titanium selenide (Ti2Se3) [R-3, #148] by PET-MAD-S 1.6 (machine-learned potential) => formation energy -1.37 eV/atom